DFT results

We ran HSE06@PBE on NaNbO3 in R3m, #160 and found that its calculated VBM–CBM gap is 4.29 eV. In the lab, NaNbO3 (Pbcm) shows a band gap of 3.4 eV (photoconductivity).